crystal  symmetry  case  theory  remark  work function [eV]
Y3Cu4Si2 (001) surface  C2/m  23.0 Å thick  GAM  doubtful: the cells may differ in a second way, such as a distortion that only some of them made, so their differences needn't come from the stated change  2.96